Calculated properties

[HSE06] Cu2Se2SiTe2Zn (#5): formation energy = -0.42 eV per atom